Simulation summary

F_i in a-InGaZnO4 (quench rate 270 K/ps), EF at the CBM, referenced to ½F2 | HISS (remark: a learned potential made the glass; not checked against measurements) | std. dev. of formation energy over sites, q = -1 0.34 eV